r2SCAN predicts that Cl-for-Ir substitution at the Σ5 (310)[001] symmetric tilt grain boundary in IrAl of CsCl type (solute on the Ir site 0.8 Å away from the interface plane, boundary area of 0.85 nm² per solute atom) (remark: not checked against measurements) has an impurity segregation energy with respect to a substitutional lattice site in bulk IrAl (negative if bound) of -2.25 eV.

r2SCAN predicts that P substituting for Al at the metastable form of the coincidence interface of IrAl(110) with O-terminated α-quartz SiO2(0001) (substituting for Al 0.6 Å from the interface plane, one solute atom per 1.27 nm², matched at 10:6 surface cells, rotated by 0°, SiO2 strained by 1.4% and -0.6%) (remark: not checked against measurements; an idealized interface, with no sites tried inside the SiO2; the partner has distorted; the clean interface may be only metastable; the host has moments that may be an artifact) has an impurity segregation energy with respect to a substitutional lattice site in bulk IrAl (negative if bound) of -2.20 eV.